Simulation summary

When a C atom (in C2H5S; bonded to 2 H, C and S) of reacted EtSH (split into C2H5S (on Si) and H (on O)) on surface of dried amorphous SiO$_{2}$, with exposed Si atoms under strain and 1.4 free OH per square nanometre (coverage 0.69 per nm²) is calculated with r2SCAN ΔSCF on r2SCAN+rVV10 geometries (remark: not checked against measurements; one small patch, and a learned potential made the glass; the surface is metastable, as it has a lower form; other products may be lower), the core-level C 1s binding-energy shift (relative to C bonded to 2 H, C and S in gaseous EtSH) is -0.69 eV, the initial-state part of the C 1s shift (relative to C bonded to 2 H, C and S in gaseous EtSH) is 0.29 eV and the final-state (screening) part of the C 1s shift (relative to C bonded to 2 H, C and S in gaseous EtSH) is -0.98 eV.

We ran HSE06 ΔSCF on r2SCAN+rVV10 geometries on a C atom (bonded to 3 H and C; one of 2 alike) of intact adsorbed iPrOH on clean m-HfO$_{2}$(-111) (coverage 0.76 per nm²) (remark: not checked against measurements) and found that its core-level C 1s binding-energy shift (relative to C bonded to 3 H and C in gaseous iPrOH) is -0.18 eV.

When a C atom (bonded to 3 H and Si; one of 3 alike) of intact adsorbed SiMe3(NMe2) on Si(100)-(2×1) with two F atoms per dimer, one at each end (coverage 0.85 per nm²) is calculated with r2SCAN ΔSCF on r2SCAN+rVV10 geometries (remark: not checked against measurements), the C 1s core-level shift relative to C bonded to 3 H and one Si in gas-phase SiMe3(NMe2) is 0.67 eV, the C 1s XPS binding energy shift due to initial-state effects, relative to C attached to 3 H and Si in N-(trimethylsilyl)dimethylamine (TMSDMA) vapor is 1.93 eV and the C 1s final-state shift relative to C bonded to 3 H and Si in gas-phase DMATMS is -1.26 eV.

When a C atom (bonded to 1 H at 1.08 Å and 3 Si at 1.86 to 1.88 Å; bonded to the added H; 3.9 Å into the 4H-SiC from the interface at the Si face (0001) of 4H-SiC) (the higher in binding energy of 2 such) at a Si vacancy with added 4 H (charge 0; 3.2 Å into the 4H-SiC from the interface at the Si face (0001) of 4H-SiC) in a stack of SiO$_{2}$/4H-SiC (polar faces) is calculated with r2SCAN ΔSCF on HSE06 geometries (remark: atoms' shifts narrowly missed their lab check; one small model of the interface), the C 1s BE shift vs. the same atom without the defect is 0.08 eV.

We ran PBEsol ΔSCF on r2SCAN+rVV10 geometries on a C atom (in C6H6N; bonded to N and 2 C, and to Co of the surface) of the adsorbed product of the step aniline → NHPh* + H* (aniline dissociates at a bond to H) on bare Co(0001) (coverage 1.19 per nm²) (remark: not checked against measurements; the product may have lower forms) and found that its core-level C 1s binding-energy shift (relative to C bonded to N and 2 C in gaseous aniline, after adding the adsorbate-free surface's work function) is -0.91 eV.

We ran r2SCAN ΔSCF on r2SCAN+rVV10 geometries on a C atom (bonded to 2 H and 2 C) of intact adsorbed EtCOOH on uncovered (0001) face of ruthenium (coverage 0.99 per nm²) (remark: not checked against measurements; the hole is probably overscreened in this small cell; a charge-transfer final state, so the main line may lie higher) and found that its core-level C 1s binding-energy shift (relative to C bonded to 2 H and 2 C in gaseous EtCOOH, after adding the adsorbate-free surface's work function) is -0.49 eV and its final-state (screening) part of the C 1s shift (relative to C bonded to 2 H and 2 C in gaseous EtCOOH, after adding the adsorbate-free surface's work function) is -1.67 eV.

We ran RPBE ΔSCF on r2SCAN+rVV10 geometries on a C atom (bonded to 3 H and C; one of 2 alike) of intact adsorbed acetylacetone (enol) on uncovered (111) face of aluminum (coverage 0.91 per nm²) (remark: not checked against measurements; the hole is probably overscreened in this small cell) and found that its core-level C 1s binding-energy shift (relative to C bonded to 3 H and C in gaseous Hacac, 1.50 Å from its heavy neighbour, after adding the adsorbate-free surface's work function) is -1.57 eV.

We ran PBEsol ΔSCF on r2SCAN+rVV10 geometries on a C atom (bonded to H and 2 C, and to 2 Ru and Al of the surface; one of 3 alike) of intact adsorbed NiCp2 on clean RuAl(110) surface (coverage 1.00 per nm²) (remark: not checked against measurements; partly dissociated, with a bond stretched by over 18%) and found that its work-function-corrected C 1s binding energy shift vs. C with 4 bonded H neighbours in CH$_{4}$ vapour (Φ of the adsorbate-free surface added) is -1.15 eV.

We ran HSE06 ΔSCF on r2SCAN+rVV10 geometries on a C atom (bonded to 2 O, and to N of the surface) of intact adsorbed CO2 on clean AlN(10-10) surface (coverage 1.08 per nm²) (remark: not checked against measurements; less sure, as electrons probably drifted into a level that the hole pulls down) and found that its C 1s CLS relative to C coordinated to 2 O in an isolated CO$_{2}$ molecule is -3.45 eV.

When a C atom (in CHO2; bonded to H and 2 O) of reacted HCOOH (split into CHO2 (on Ti) and H (on N)) on clean TiN(100) surface (coverage 0.86 per nm²) is calculated with r2SCAN ΔSCF on r2SCAN+rVV10 geometries (remark: not checked against measurements; other products may be lower), the C 1s binding energy plus the adsorbate-free surface's work function, minus the 1s binding energy of C bonded to H and 2 O in gas-phase HCOOH is -5.50 eV, the initial-state part of the C 1s shift (relative to C bonded to H and 2 O in gaseous HCOOH, after adding the adsorbate-free surface's work function) is -0.73 eV and the final-state (screening) part of the C 1s shift (relative to C bonded to H and 2 O in gaseous HCOOH, after adding the adsorbate-free surface's work function) is -4.77 eV.

When a C atom (in C8H8O2Ru; bonded to H, 2 C and Ru; one of 4 alike) of reacted tricarbonyl(1,3-cyclohexadiene)ruthenium (split into C8H8O2Ru (on W) and CO (on W)) on uncovered (110) face of tungsten (coverage 0.88 per nm²) is calculated with RPBE ΔSCF on r2SCAN+rVV10 geometries (remark: not checked against measurements; other products may be lower), the core-level C 1s binding-energy shift (relative to C bonded to H, 2 C and Ru in gaseous Ru(chd)(CO)3, 1.43, 1.51 and 2.22 Å from its heavy neighbours, after adding the adsorbate-free surface's work function) is -1.66 eV.

We ran r2SCAN ΔSCF on r2SCAN+rVV10 geometries on a C atom (bonded to 2 H, N and C; one of 2 alike) of intact adsorbed HNEt2 on clean NiAl(110) surface (coverage 1.08 per nm²) (remark: not checked against measurements; the hole is probably overscreened in this small cell) and found that its core-level C 1s binding-energy shift (relative to C bonded to 2 H, N and C in gaseous HNEt2, after adding the adsorbate-free surface's work function) is -0.41 eV and its final-state (screening) part of the C 1s shift (relative to C bonded to 2 H, N and C in gaseous HNEt2, after adding the adsorbate-free surface's work function) is -2.10 eV.